MnGeO4 in No. 65, (100) surface, on: cation by r2SCAN -> E_ads (NH3, metal/metalloid ion site) -1.78 eV